PbSn4Ge3Se8, two-dimensional (2D) nanosheet by DFT-LDA (remark: doubtful) → mixing energy relative to isostructural SnGeSe2 and SnPbSe2 sheets -1.729 meV/atom